Relaxed structures from a DFT study of an ordered monolayer of the carboxylic acid C11H5F17O2 (R-COOH → RCOO* + ½ H2, R = 1H,1H,2H,2H-perfluorodecyl) on bare Nb(110)

They can include metastable forms, forms that only their symmetry keeps from distorting, and reference structures, such as a clean host or a free molecule. Many lattices were held, and may come from another functional. Learned potentials proposed many of the starting structures, and made any amorphous part.

A slab (22 C, 34 F, 8 H, 28 Nb and 4 O atoms), relaxed in rev-vdW-DF2 with the first 14 atoms held:
96
Lattice="-9.509 2.6895 0 -0.9509 -5.3791 0 0 0 42" pbc="T T F"
Nb -2.853 -4.034 1
Nb -9.509 -1.345 1
Nb -6.656 -1.345 1
Nb -3.804 -1.345 1
Nb -0.951 -1.345 1
Nb -7.607 1.345 1
Nb -4.754 1.345 1
Nb -7.607 -2.69 3.329
Nb -4.755 -2.69 3.329
Nb -1.902 -2.69 3.329
Nb -8.558 0 3.329
Nb -5.705 0 3.329
Nb -2.853 0 3.329
Nb 0 0 3.329
Nb -2.874 -4.049 5.64
Nb -9.519 -1.356 5.614
Nb -6.661 -1.363 5.628
Nb -3.81 -1.353 5.671
Nb -0.986 -1.366 5.661
Nb -7.619 1.317 5.678
Nb -4.768 1.331 5.671
Nb -7.628 -2.681 7.936
Nb -8.66 -0.113 7.916
Nb -5.801 -0.055 7.942
Nb -0.054 -0.026 7.921
Nb -4.849 -2.76 7.968
Nb -1.934 -2.762 7.953
Nb -2.841 -0.033 8.018
O -0.293 -1.658 9.338
O -4.322 0.922 9.346
O -2.579 -1.457 9.611
O -6.564 1.342 9.556
C -6.249 -3.453 9.725
C -1.357 -0.786 9.76
H -1.077 -5.074 11.111
C -5.996 -2.834 11.075
H -5.009 -2.336 11.055
C -1.091 -0.232 11.14
H -6.751 -2.042 11.218
H -1.871 0.508 11.385
H -0.451 -2.206 11.825
H -4.365 0.733 12.097
C -6.053 -3.839 12.236
C -1.047 -1.354 12.194
H -6.104 1.084 12.314
H -2.062 -1.717 12.416
F -8.576 2.121 13.245
C -5.753 -3.118 13.535
F -4.51 -2.498 13.454
C -0.401 -0.87 13.475
F -6.683 -2.12 13.739
F -1.955 -5.084 13.906
F -9.134 -0.256 14.32
F -3.916 0.3 14.511
C -0.474 -1.914 14.634
F -1.753 -2.398 14.664
C -4.775 1.334 14.787
F -6.032 0.819 14.96
F -3.923 -3.12 16.031
F -8.51 2.073 15.994
C -5.266 -3.357 16.117
C -9.649 1.322 16.064
F -5.926 -2.17 16.244
F -1.176 -0.569 16.451
F -8.234 -0.401 16.879
F -0.921 -3.423 17.017
C -9.432 0.194 17.141
F -4.262 -0.122 17.158
C -4.575 1.179 17.41
F -5.9 1.267 17.726
F -3.428 -4.273 18.544
C -4.669 -3.716 18.638
F -4.547 -2.359 18.589
C -9.448 0.707 18.625
F -8.487 1.672 18.753
F -1.163 -1.44 18.885
F -8.126 -1.169 19.36
C -9.191 -0.396 19.714
F -0.794 -3.876 19.788
C -5.293 -4.09 20.025
F -4.841 0.019 19.965
F -6.314 -3.222 20.284
F -3.497 -2.899 21.072
C -8.897 0.196 21.139
C -4.267 -4.022 21.206
F -2.516 0.256 21.155
F -7.598 0.606 21.177
F -9.707 1.268 21.38
F -8.445 -1.971 22.066
C -9.105 -0.818 22.312
F -0.906 -3.777 22.497
C -4.922 -3.975 22.624
F -5.52 -2.786 22.846
F -4.886 0.416 22.756
F -8.616 -0.271 23.449
F -3.956 -4.149 23.556

A slab (22 C, 34 F, 8 H, 28 Nb and 4 O atoms), relaxed in rev-vdW-DF2 with the first 14 atoms held:
96
Lattice="-9.509 2.6895 0 -0.9509 -5.3791 0 0 0 42" pbc="T T F"
Nb -2.853 -4.034 1
Nb -9.509 -1.345 1
Nb -6.656 -1.345 1
Nb -3.804 -1.345 1
Nb -0.951 -1.345 1
Nb -7.607 1.345 1
Nb -4.754 1.345 1
Nb -7.607 -2.69 3.329
Nb -4.755 -2.69 3.329
Nb -1.902 -2.69 3.329
Nb -8.558 0 3.329
Nb -5.705 0 3.329
Nb -2.853 0 3.329
Nb 0 0 3.329
Nb -2.858 -4.012 5.642
Nb -9.515 -1.325 5.618
Nb -7.609 1.32 5.62
Nb -4.749 1.324 5.643
Nb -6.646 -1.364 5.661
Nb -3.805 -1.344 5.695
Nb -0.967 -1.327 5.665
Nb -0.963 -5.369 7.901
Nb -7.602 -2.713 7.885
Nb -8.576 -0.007 7.921
Nb -4.824 -2.735 7.99
Nb -1.898 -2.676 8.002
Nb -5.719 -0.02 7.993
Nb -2.781 0.058 7.983
O -7.296 -1.014 9.318
O -0.312 -1.661 9.354
O -5.092 -1.457 9.648
O -2.528 -1.228 9.624
C -6.347 -2.032 9.724
C -1.271 -0.655 9.75
H -7.641 -3.26 10.904
C -6.7 -2.696 11.033
H -2.553 -4.443 11.087
C -1.011 0.004 11.087
H -0.902 -5.078 11.152
H -5.91 -3.436 11.246
H -7.61 -0.945 11.975
H -2.315 -1.457 12.057
C -6.844 -1.706 12.198
C -1.42 -0.86 12.298
H -5.892 -1.188 12.399
H -0.615 -1.546 12.605
F -3.814 -4.544 13.136
F -8.493 -3.076 13.233
C -7.263 -2.458 13.445
C -1.768 0.045 13.464
F -1.675 -4.468 13.72
F -6.359 -3.459 13.716
F -8.234 -0.514 14.372
F -3.171 -1.569 14.475
C -7.401 -1.554 14.705
C -2.125 -0.729 14.773
F -6.161 -1.044 14.987
F -1.042 -1.497 15.104
F -3.758 0.711 15.714
F -9.3 -2.481 15.794
C -7.966 -2.258 15.985
C -2.546 0.156 16.004
F -7.332 -3.453 16.146
F -2.582 -4.223 16.171
F -8.076 -0.121 17.032
F -3.495 -1.683 17.205
C -7.786 -1.425 17.299
C -2.644 -0.623 17.364
F -6.483 -1.518 17.694
F -1.396 -1.086 17.667
F -9.951 -1.342 18.285
F -4.338 0.83 18.261
F -7.895 2.115 18.398
C -8.723 -1.908 18.467
C -3.16 0.224 18.585
F -3.184 -4.193 18.868
F -4.593 -1.292 19.746
C -8.199 -1.55 19.901
C -3.401 -0.641 19.879
F -7.74 -0.263 19.901
F -2.41 -1.568 20.003
F -7.169 -2.392 20.201
F -8.985 2.495 20.849
F -0.679 -3.36 20.878
F -5.155 -4.069 21.016
C -9.292 -1.688 21.012
C -3.439 0.195 21.202
F -2.171 0.576 21.523
F -5.343 -0.786 22.297
C -4.018 -0.578 22.432
C -8.769 -1.637 22.483
F -3.397 -1.771 22.581
F -8.117 -0.474 22.71
F -7.944 -2.67 22.757
F -9.834 -1.706 23.316
F -3.811 0.163 23.544

A slab (22 C, 34 F, 8 H, 28 Nb and 4 O atoms), relaxed in rev-vdW-DF2 with the first 14 atoms held:
96
Lattice="-9.509 2.6895 0 -0.9509 -5.3791 0 0 0 42" pbc="T T F"
Nb -2.853 -4.034 1
Nb -9.509 -1.345 1
Nb -6.656 -1.345 1
Nb -3.804 -1.345 1
Nb -0.951 -1.345 1
Nb -7.607 1.345 1
Nb -4.754 1.345 1
Nb -7.607 -2.69 3.329
Nb -4.755 -2.69 3.329
Nb -1.902 -2.69 3.329
Nb -8.558 0 3.329
Nb -5.705 0 3.329
Nb -2.853 0 3.329
Nb 0 0 3.329
Nb -6.676 -1.356 5.631
Nb -3.822 -1.363 5.632
Nb -9.501 -1.335 5.628
Nb -2.828 -4.037 5.672
Nb -0.925 -1.335 5.671
Nb -7.606 1.344 5.666
Nb -4.777 1.348 5.666
Nb -4.752 -2.636 7.882
Nb -5.736 -0.044 7.947
Nb -2.904 -0.04 7.9
Nb -7.588 -2.692 7.983
Nb -1.907 -2.74 7.976
Nb -10.424 -2.628 8.012
Nb -8.493 -0.014 7.952
O -3.482 -3.684 9.267
O -8.152 1.618 9.394
O -1.426 -0.291 9.542
O -5.883 1.299 9.593
C -2.239 -4.283 9.738
C -7.125 0.674 9.748
H -8.222 -0.685 10.977
C -1.922 -3.848 11.147
H -1.753 -2.755 11.137
C -7.339 -0.027 11.066
H -6.468 -0.688 11.218
H -0.972 -4.318 11.449
H -4.03 -3.917 11.732
C -3.046 -4.198 12.141
H -8.472 1.467 12.18
C -7.522 0.916 12.265
H -6.701 1.65 12.333
H -2.109 0.101 12.355
F -3.043 -2.082 13.228
C -2.845 -3.443 13.437
F -8.364 -0.996 13.419
C -7.524 0.102 13.548
F -6.26 -0.399 13.778
F -1.547 -3.601 13.871
F -5.075 -3.864 14.11
F -9.205 1.474 14.487
C -3.79 -3.882 14.59
C -7.996 0.903 14.801
F -2.515 0.206 14.909
F -7.088 1.905 15.024
F -4.528 -1.9 15.694
C -3.738 -2.997 15.889
F -9.271 -0.718 15.992
F -2.459 -2.577 16.098
C -8.169 0.077 16.119
F -7.072 -0.714 16.285
F -4.429 0.952 16.844
F -9.155 2.017 17.122
C -4.232 -3.761 17.168
C -8.338 0.961 17.408
F -3.276 -4.67 17.525
F -7.109 1.433 17.772
F -5.661 -2.129 18.165
C -4.516 -2.829 18.4
F -0.784 -2.645 18.425
F -3.48 -1.948 18.523
C -8.949 0.173 18.621
F -8.383 -1.067 18.666
F -4.598 0.736 19.548
C -4.678 -3.611 19.754
F -8.763 2.23 19.824
C -8.707 0.88 20.003
F -3.464 -4.119 20.118
F -7.46 0.547 20.449
F -6.503 -2.371 20.683
C -5.214 -2.739 20.938
F -1.39 -1.475 20.88
F -4.439 -1.62 21.039
F -10.038 -0.826 21.042
C -9.755 0.507 21.106
C -5.207 -3.427 22.342
F -5.009 0.83 22.335
C -9.28 0.812 22.565
F -3.952 -3.739 22.732
F -8.781 2.067 22.653
F -8.333 -0.067 22.955
F -5.733 -2.56 23.238
F -0.829 -1.985 23.4

A slab (22 C, 34 F, 8 H, 28 Nb and 4 O atoms), relaxed in rev-vdW-DF2 with the first 14 atoms held:
96
Lattice="-9.509 2.6895 0 -0.9509 -5.3791 0 0 0 42" pbc="T T F"
Nb -2.853 -4.034 1
Nb -9.509 -1.345 1
Nb -6.656 -1.345 1
Nb -3.804 -1.345 1
Nb -0.951 -1.345 1
Nb -7.607 1.345 1
Nb -4.754 1.345 1
Nb -7.607 -2.69 3.329
Nb -4.755 -2.69 3.329
Nb -1.902 -2.69 3.329
Nb -8.558 0 3.329
Nb -5.705 0 3.329
Nb -2.853 0 3.329
Nb 0 0 3.329
Nb -2.864 -4.048 5.62
Nb -9.511 -1.303 5.6
Nb -4.751 1.339 5.639
Nb -6.645 -1.353 5.664
Nb -3.802 -1.345 5.682
Nb -0.961 -1.33 5.669
Nb -7.614 1.335 5.661
Nb -1.994 -2.739 7.937
Nb -10.401 -2.604 7.906
Nb -7.545 -2.646 7.909
Nb -4.779 -2.741 7.976
Nb -8.688 -0.001 7.993
Nb -5.673 0.025 7.954
Nb -2.706 -0.001 8.036
O -7.19 -0.899 9.283
O -9.381 1.395 9.545
O -4.992 -1.398 9.598
O -2.201 -1.411 9.597
C -6.266 -1.949 9.707
C -1.073 -0.63 9.821
H -7.598 -3.09 10.919
H -2.839 -4.445 10.996
C -6.638 -2.553 11.036
C -1.117 0.155 11.117
H -1.107 -4.703 11.248
H -5.876 -3.312 11.281
H -7.432 -0.693 11.871
H -2.277 -1.396 12.136
C -6.761 -1.517 12.164
H -5.777 -1.088 12.418
C -1.456 -0.695 12.359
H -0.587 -1.276 12.707
F -4.012 -4.473 13.083
F -8.609 -2.677 13.111
C -7.335 -2.191 13.392
C -1.913 0.225 13.476
F -1.904 -4.192 13.716
F -6.563 -3.281 13.728
F -8.23 -0.184 14.252
F -3.249 -1.408 14.546
C -7.458 -1.256 14.631
C -2.245 -0.509 14.816
F -6.205 -0.8 14.942
F -1.131 -1.209 15.191
F -3.927 0.938 15.645
F -9.407 -2.145 15.662
C -8.084 -1.905 15.91
C -2.721 0.41 16.001
F -2.774 -3.953 16.167
F -7.449 -3.086 16.151
F -8.298 0.257 16.9
C -7.979 -1.031 17.206
F -3.787 -1.316 17.269
C -2.873 -0.307 17.392
F -6.692 -1.075 17.653
F -1.664 -0.836 17.739
F -0.667 -3.672 18.112
F -5.364 -4.002 18.162
F -9.042 -2.881 18.287
C -8.947 -1.522 18.345
C -3.337 0.641 18.563
F -3.262 -3.889 18.863
F -4.998 -0.628 19.714
C -8.492 -1.142 19.795
F -8.059 0.153 19.808
C -3.738 -0.129 19.874
F -7.459 -1.961 20.148
F -2.881 -1.169 20.078
F -10.274 -2.487 20.645
F -1.017 -2.964 20.679
F -5.205 -3.386 20.86
C -9.639 -1.293 20.851
C -3.72 0.772 21.156
F -3.383 -4.442 21.565
F -5.853 0.258 22.135
C -9.191 -1.255 22.346
C -4.525 0.187 22.362
F -8.376 -2.289 22.648
F -4.182 -1.103 22.584
F -8.555 -0.093 22.617
F -0.785 -4.026 23.125
F -4.239 0.91 23.468

A slab (11 C, 17 F, 4 H, 16 Nb and 2 O atoms), relaxed in rev-vdW-DF2 with the first 8 atoms held:
50
Lattice="-5.7054 0 0 -0.9509 -5.3791 0 0 0 42" pbc="T T F"
Nb -5.705 -4.034 1
Nb -2.853 -4.034 1
Nb -3.804 -1.345 1
Nb -0.951 -1.345 1
Nb -4.755 -2.69 3.329
Nb -1.902 -2.69 3.329
Nb -2.853 0 3.329
Nb 0 0 3.329
Nb -5.719 -4.052 5.593
Nb -2.858 -4.017 5.597
Nb -0.952 -1.355 5.681
Nb -3.817 -1.347 5.676
Nb -3.691 -5.295 7.934
Nb -4.941 -2.784 7.913
Nb -6.474 -5.354 8.028
Nb -2.075 -2.788 7.984
O -2.772 -1.425 9.451
O -5.113 -1.432 9.565
C -3.937 -0.707 9.789
H -6.349 -3.991 10.887
H -3.909 -4.799 11.18
C -3.821 -0.108 11.174
C -6.04 -4.758 11.624
H -0.212 -0.095 11.742
H -3.599 -0.929 11.877
F -4.933 -2.986 12.764
F -1.912 -2.563 12.828
C -5.789 -4.064 12.948
C -1.378 -3.536 13.642
F -2.265 -4.578 13.706
F -5.167 -4.926 13.82
F -6.034 -1.887 14.989
C -1.182 -2.952 15.086
F -3.073 -1.503 15.055
C -2.496 -2.483 15.806
F -6.318 -3.915 15.864
F -3.345 -3.549 15.882
F -1.396 -0.88 17.196
C -2.264 -1.933 17.264
F -4.105 -0.414 17.283
F -1.708 -2.924 18.016
F -4.464 -2.481 18.021
C -3.569 -1.448 17.992
F -3.385 -5.326 19.472
C -3.344 -0.966 19.466
F -6.074 -4.727 19.569
F -2.865 -2.003 20.212
F -5.58 -1.392 20.246
C -4.626 -0.437 20.191
F -4.285 -0.094 21.454

A slab (11 C, 17 F, 4 H, 16 Nb and 2 O atoms), relaxed in rev-vdW-DF2 with the first 8 atoms held:
50
Lattice="-5.7054 0 0 -0.9509 -5.3791 0 0 0 42" pbc="T T F"
Nb -5.705 -4.034 1
Nb -2.853 -4.034 1
Nb -3.804 -1.345 1
Nb -0.951 -1.345 1
Nb -4.755 -2.69 3.329
Nb -1.902 -2.69 3.329
Nb -2.853 0 3.329
Nb 0 0 3.329
Nb -5.724 -4.051 5.619
Nb -2.863 -4.051 5.623
Nb -3.833 -1.371 5.657
Nb -0.969 -1.375 5.677
Nb -4.868 -2.759 7.937
Nb -2.021 -2.823 7.922
Nb -2.885 -0.022 7.921
Nb -5.653 -0.007 7.982
O -3.153 -1.672 9.332
O -5.436 -1.377 9.595
C -4.185 -0.761 9.736
H -3.968 -4.875 10.98
C -3.898 -0.152 11.091
H -5.699 -4.888 11.371
H -3.128 -2.097 11.718
C -3.621 -1.22 12.169
F -1.487 -0.279 12.628
H -4.551 -1.555 12.652
C -2.68 -0.676 13.223
F -1.67 -2.757 13.709
F -4.166 -4.932 13.822
C -2.328 -1.72 14.328
F -3.504 -2.196 14.835
F -0.319 -0.625 15.002
C -1.447 -1.203 15.518
F -5.92 -3.215 15.89
F -2.161 -0.254 16.191
C -1.014 -2.32 16.539
F -2.139 -2.963 16.969
F -4.866 -1.067 17.376
C -5.95 -1.781 17.801
F -4.577 -3.718 18.117
F -1.078 -0.953 18.494
C -5.452 -2.908 18.78
F -0.825 -3.651 19.173
F -3.654 -1.63 19.706
C -4.737 -2.377 20.07
F -3.335 -4.307 20.445
F -5.601 -1.594 20.778
C -4.227 -3.491 21.046
F -5.256 -4.231 21.514
F -3.619 -2.885 22.092

A slab (11 C, 17 F, 4 H, 16 Nb and 2 O atoms), relaxed in rev-vdW-DF2 with the first 8 atoms held:
50
Lattice="5.7054 0 0 -1.9018 5.3791 0 0 0 42" pbc="T T F"
Nb 0.951 1.345 1
Nb 3.804 1.345 1
Nb 0 4.034 1
Nb 2.853 4.034 1
Nb 0 0 3.329
Nb 2.853 0 3.329
Nb -0.951 2.69 3.329
Nb 1.902 2.69 3.329
Nb 3.798 1.339 5.615
Nb 2.849 4.018 5.618
Nb 0.944 1.322 5.653
Nb -0.018 4.014 5.658
Nb 2.834 0.013 7.926
Nb 1.922 2.635 7.934
Nb 4.738 2.611 7.89
Nb 3.723 5.291 7.93
O 0.414 1.756 9.336
O -0.424 5.085 9.507
C 1.632 1.096 9.721
H 2.567 3.478 10.815
C 2.079 1.357 11.139
H 3.091 0.926 11.229
C 2.094 2.827 11.576
H 1.42 0.78 11.813
H 1.07 3.193 11.751
F 4.266 2.839 12.525
C 2.918 2.933 12.848
F 3.275 5.283 13.02
F 2.628 1.877 13.686
C 2.715 4.223 13.697
F 1.37 4.449 13.809
F -1.143 3.581 15.07
C 3.323 4.145 15.143
F 0.82 0.738 15.422
F 4.312 0.933 15.541
C 5.377 0.148 15.866
F 2.504 3.352 15.898
C 5.42 0.027 17.431
F 0.115 2.388 17.416
F -1.477 4.3 17.783
F 2.235 5.259 17.869
C 0.374 1.266 18.142
F 1.725 1.08 18.182
F 4.28 1.964 19.53
C -0.156 1.479 19.599
F 0.887 3.632 19.803
F 5.539 0.274 20.248
C 0.674 2.475 20.472
F 1.862 1.941 20.819
F -0.022 2.748 21.599

A slab (16 Nb atoms), relaxed in rev-vdW-DF2 with the first 8 atoms held:
16
Lattice="5.7054 0 0 -1.9018 5.3791 0 0 0 42" pbc="T T F"
Nb 0.951 1.345 1
Nb 3.804 1.345 1
Nb 0 4.034 1
Nb 2.853 4.034 1
Nb 0 0 3.329
Nb 2.853 0 3.329
Nb -0.951 2.69 3.329
Nb 1.902 2.69 3.329
Nb 0.951 1.345 5.65
Nb 3.803 1.344 5.648
Nb 0 4.034 5.648
Nb 2.852 4.034 5.65
Nb 2.853 0 7.846
Nb 4.754 2.69 7.845
Nb 5.705 0 7.851
Nb 1.901 2.69 7.851

A slab (11 C, 17 F, 4 H, 16 Nb and 2 O atoms), relaxed in rev-vdW-DF2 with the first 8 atoms held:
50
Lattice="5.7054 0 0 -1.9018 5.3791 0 0 0 42" pbc="T T F"
Nb 0.951 1.345 1
Nb 3.804 1.345 1
Nb 0 4.034 1
Nb 2.853 4.034 1
Nb 0 0 3.329
Nb 2.853 0 3.329
Nb -0.951 2.69 3.329
Nb 1.902 2.69 3.329
Nb -0.007 4.037 5.61
Nb 2.85 4.041 5.564
Nb 0.94 1.349 5.671
Nb 3.794 1.336 5.664
Nb 1.987 2.804 7.936
Nb 3.651 5.229 7.899
Nb 0.791 5.377 7.931
Nb -0.77 2.692 7.986
O -0.366 1.22 9.496
O 1.979 1.311 9.481
C 0.782 1.989 9.783
H 1.475 4.534 10.857
C 0.682 2.516 11.198
H -0.373 2.802 11.333
C 1.569 3.706 11.584
H 2.633 3.43 11.653
H 0.874 1.668 11.881
F 3.331 1.172 12.786
F -0.243 4.565 12.843
C 1.091 4.206 12.937
F 3.173 5.309 13.342
C 3.731 0.079 13.52
F 1.156 3.179 13.856
F 3.865 2.697 14.935
C 3.469 0.325 15.045
F 2.118 0.391 15.24
F -0.233 1.399 15.731
C 4.122 1.594 15.691
F 2.073 4.635 15.718
F 2.417 2.514 17.101
C 3.604 1.848 17.164
F -0.62 3.717 17.292
F 3.39 0.655 17.788
C 4.605 2.677 18.038
F -0.06 1.868 18.396
F 3.238 4.367 19.017
C 3.963 3.263 19.344
F 3.129 2.336 19.904
F 0.262 4.46 19.893
C -0.704 3.684 20.435
F -0.133 2.603 21.009
F -1.343 4.391 21.395

A slab (11 C, 17 F, 4 H, 16 Nb and 2 O atoms), relaxed in rev-vdW-DF2 with the first 8 atoms held:
50
Lattice="-5.7054 0 0 -0.9509 -5.3791 0 0 0 42" pbc="T T F"
Nb -5.705 -4.034 1
Nb -2.853 -4.034 1
Nb -3.804 -1.345 1
Nb -0.951 -1.345 1
Nb -4.755 -2.69 3.329
Nb -1.902 -2.69 3.329
Nb -2.853 0 3.329
Nb 0 0 3.329
Nb -5.718 -4.053 5.594
Nb -2.858 -4.018 5.596
Nb -0.951 -1.356 5.68
Nb -3.817 -1.347 5.675
Nb -3.687 -5.297 7.936
Nb -4.938 -2.784 7.913
Nb -6.472 -5.356 8.028
Nb -2.072 -2.789 7.983
O -2.771 -1.43 9.45
O -5.112 -1.433 9.566
C -3.935 -0.709 9.79
H -6.352 -4.004 10.913
H -3.907 -4.799 11.179
C -3.814 -0.114 11.176
C -6.033 -4.775 11.641
H -0.202 -0.116 11.763
H -3.578 -0.937 11.874
F -4.906 -3.018 12.786
F -1.887 -2.58 12.856
C -5.771 -4.089 12.969
F -2.243 -4.589 13.746
C -1.352 -3.552 13.671
F -5.153 -4.961 13.834
F -6.005 -1.884 14.991
C -1.141 -2.956 15.108
F -3.047 -1.525 15.096
C -2.449 -2.494 15.844
F -6.256 -3.907 15.886
F -3.289 -3.567 15.94
F -1.322 -0.892 17.218
C -2.201 -1.936 17.296
F -4.01 -0.378 17.33
F -1.651 -2.93 18.049
C -3.495 -1.429 18.03
F -4.412 -2.442 18.054
F -3.293 -5.323 19.51
C -3.256 -0.958 19.506
F -5.997 -4.729 19.621
F -2.776 -1.999 20.245
C -4.53 -0.429 20.245
F -5.477 -1.391 20.326
F -4.173 -0.069 21.499

A slab (11 C, 17 F, 4 H, 16 Nb and 2 O atoms), relaxed in rev-vdW-DF2 with the first 8 atoms held:
50
Lattice="-5.7054 0 0 -0.9509 -5.3791 0 0 0 42" pbc="T T F"
Nb -5.705 -4.034 1
Nb -2.853 -4.034 1
Nb -3.804 -1.345 1
Nb -0.951 -1.345 1
Nb -4.755 -2.69 3.329
Nb -1.902 -2.69 3.329
Nb -2.853 0 3.329
Nb 0 0 3.329
Nb -5.716 -4.056 5.592
Nb -2.857 -4.023 5.598
Nb -3.815 -1.351 5.676
Nb -0.949 -1.36 5.681
Nb -3.687 -5.304 7.936
Nb -4.936 -2.793 7.914
Nb -6.471 -5.362 8.026
Nb -2.072 -2.796 7.982
O -2.769 -1.433 9.454
O -5.11 -1.44 9.564
C -3.934 -0.715 9.79
H -6.356 -4.007 10.898
H -3.914 -4.804 11.185
C -3.822 -0.118 11.176
C -6.045 -4.778 11.629
H -0.215 -0.119 11.743
H -3.592 -0.94 11.877
F -4.934 -3.016 12.781
F -1.91 -2.582 12.839
C -5.796 -4.091 12.958
F -2.276 -4.597 13.709
C -1.383 -3.56 13.651
F -5.181 -4.96 13.828
F -6.038 -1.916 15.006
C -1.188 -2.98 15.097
F -3.081 -1.533 15.061
C -2.504 -2.51 15.815
F -6.328 -3.945 15.874
F -3.352 -3.578 15.89
F -1.407 -0.905 17.208
C -2.276 -1.959 17.272
F -4.106 -0.429 17.285
F -1.723 -2.95 18.026
F -4.484 -2.497 18.009
C -3.582 -1.47 17.993
F -3.415 -5.349 19.486
C -3.367 -0.995 19.471
F -6.121 -4.782 19.559
F -2.886 -2.031 20.216
C -4.657 -0.479 20.19
F -5.597 -1.449 20.25
F -4.324 -0.121 21.451

A slab (16 Nb atoms), relaxed in rev-vdW-DF2 with the first 8 atoms held:
16
Lattice="-5.7054 0 0 -0.9509 -5.3791 0 0 0 42" pbc="T T F"
Nb -5.705 -4.034 1
Nb -2.853 -4.034 1
Nb -3.804 -1.345 1
Nb -0.951 -1.345 1
Nb -4.755 -2.69 3.329
Nb -1.902 -2.69 3.329
Nb -2.853 0 3.329
Nb 0 0 3.329
Nb -5.704 -4.034 5.659
Nb -2.852 -4.034 5.658
Nb -3.804 -1.345 5.659
Nb -0.951 -1.345 5.658
Nb -4.754 -2.689 7.871
Nb -1.902 -2.688 7.869
Nb -5.704 -0.001 7.869
Nb -2.852 -0.001 7.87

A slab (11 C, 17 F, 4 H, 20 Nb and 2 O atoms), relaxed in rev-vdW-DF2 with the first 10 atoms held:
54
Lattice="-6.6563 2.6895 0 -0.9509 -5.3791 0 0 0 42" pbc="T T F"
Nb -2.853 -4.034 1
Nb -6.656 -1.345 1
Nb -3.804 -1.345 1
Nb -0.951 -1.345 1
Nb -4.755 1.345 1
Nb -4.755 -2.69 3.329
Nb -1.902 -2.69 3.329
Nb -5.705 0 3.329
Nb -2.853 0 3.329
Nb 0 0 3.329
Nb -4.754 1.337 5.617
Nb -2.83 -4.042 5.679
Nb -6.647 -1.338 5.67
Nb -3.801 -1.317 5.678
Nb -0.959 -1.33 5.665
Nb -1.891 -2.653 7.85
Nb -4.656 -2.775 7.874
Nb -5.795 0.12 7.947
Nb -7.533 -2.613 7.995
Nb -2.875 -0.039 8.06
O -5.998 -1.732 9.287
O -4.389 -0.139 9.625
C -4.62 -1.516 9.765
F -1.885 -0.413 10.651
H -4.262 -3.147 11.132
F -1.687 -2.588 11.11
C -4.482 -2.068 11.187
H -5.471 -1.969 11.665
C -2.049 -1.373 11.658
F -6.471 2.031 11.956
C -3.484 -1.37 12.128
H -3.766 -0.316 12.283
C -0.937 -0.952 12.68
H -3.53 -1.871 13.109
F -6.766 -0.443 13.163
F -1.369 0.195 13.306
C -0.517 -1.985 13.779
F -4.936 1.545 13.926
F -1.608 -2.267 14.56
C -6.002 1.201 14.713
F -5.086 -0.978 15.093
F -6.429 2.306 15.388
C -5.49 0.145 15.763
F -3.256 1.017 15.808
F -6.521 -0.182 16.593
C -4.279 0.65 16.636
F -3.299 -1.516 16.964
F -4.688 1.743 17.346
C -3.709 -0.405 17.646
F -1.431 0.382 17.683
F -4.689 -0.76 18.524
C -2.48 0.09 18.483
F -3.745 -4.196 19.21
F -2.116 -0.904 19.323

A slab (11 C, 17 F, 4 H, 20 Nb and 2 O atoms), relaxed in rev-vdW-DF2 with the first 10 atoms held:
54
Lattice="-6.6563 2.6895 0 -0.9509 -5.3791 0 0 0 42" pbc="T T F"
Nb -2.853 -4.034 1
Nb -6.656 -1.345 1
Nb -3.804 -1.345 1
Nb -0.951 -1.345 1
Nb -4.755 1.345 1
Nb -4.755 -2.69 3.329
Nb -1.902 -2.69 3.329
Nb -5.705 0 3.329
Nb -2.853 0 3.329
Nb 0 0 3.329
Nb -0.95 -1.356 5.649
Nb -4.748 1.34 5.643
Nb -2.874 -4.025 5.67
Nb -6.65 -1.37 5.676
Nb -3.787 -1.35 5.652
Nb -1.93 -2.657 7.918
Nb -5.657 -0.092 7.928
Nb -2.822 -0.059 7.894
Nb -4.766 -2.745 7.972
Nb -0.102 0.018 7.97
O -7.195 -0.917 9.303
O -6.147 -2.942 9.591
C -5.968 -1.56 9.713
H -3.6 -2.047 10.629
H -5.358 0.02 11.012
C -5.508 -1.074 11.071
C -4.223 -1.786 11.509
F -2.759 0.096 11.658
H -6.313 -1.25 11.806
H -4.453 -2.726 12.034
F -1.623 -2.498 12.241
C -3.377 -0.909 12.401
F -0.242 -0.446 13.016
C -2.272 -1.703 13.152
F -4.153 -0.275 13.347
C -1.199 -0.843 13.914
F -2.915 -2.513 14.048
F -1.802 0.262 14.422
F -6.693 -0.105 14.559
F -4.907 1.874 14.879
C -0.494 -1.617 15.08
C -5.954 1.829 15.755
F -7.297 -2.278 16.038
F -1.411 -1.869 16.064
F -3.219 0.594 16.644
F -5.674 -0.187 17.041
C -5.481 1.161 17.106
F -4.603 -2.668 17.164
C -3.97 1.411 17.433
F -6.245 1.658 18.122
C -3.565 1.128 18.916
F -3.168 -4.2 19.011
F -3.983 -0.103 19.294
F -5.042 -3.33 19.749

A slab (11 C, 17 F, 4 H, 20 Nb and 2 O atoms), relaxed in rev-vdW-DF2 with the first 10 atoms held:
54
Lattice="-6.6563 2.6895 0 -0.9509 -5.3791 0 0 0 42" pbc="T T F"
Nb -2.853 -4.034 1
Nb -6.656 -1.345 1
Nb -3.804 -1.345 1
Nb -0.951 -1.345 1
Nb -4.755 1.345 1
Nb -4.755 -2.69 3.329
Nb -1.902 -2.69 3.329
Nb -5.705 0 3.329
Nb -2.853 0 3.329
Nb 0 0 3.329
Nb -0.956 -1.342 5.646
Nb -4.754 1.358 5.646
Nb -2.865 -4.03 5.652
Nb -3.779 -1.354 5.67
Nb -6.662 -1.32 5.678
Nb -0.993 -5.277 7.939
Nb -4.72 -2.722 7.921
Nb -2.877 0.064 7.886
Nb -1.889 -2.638 7.981
Nb -5.6 -0.013 7.958
O -6.109 -1.761 9.29
O -0.498 -2.42 9.577
C -7.327 -1.115 9.733
C -1.09 -4.238 11.121
H -1.029 -5.338 11.177
H -2.153 -3.97 11.25
F -4.762 -0.501 11.441
F -5.255 -2.57 12.105
H -7.058 0.199 12.235
C -6.972 -0.899 12.284
C -5.492 -1.231 12.362
F -2.611 -0.841 13.037
H -0.786 -3.914 13.225
C -4.9 -0.924 13.773
F -3.324 -2.682 14.037
C -3.413 -1.32 14.037
F -5.014 0.426 14.001
F -5.661 -1.602 14.693
F -0.904 -2.075 15.069
F -2.357 0.483 15.183
C -2.862 -0.762 15.413
C -1.735 -1.631 16.059
F -3.873 -0.662 16.319
F -6.633 2.625 16.42
F -2.31 -2.701 16.679
C -0.866 -0.844 17.104
F -6.273 -0.176 17.393
F -1.676 -0.037 17.85
F -5.462 -3.545 17.872
C -6.729 0.911 18.08
C -5.497 1.593 18.763
F -0.914 -2.201 19.064
F -6.819 -2.619 19.337
F -5.018 0.767 19.719
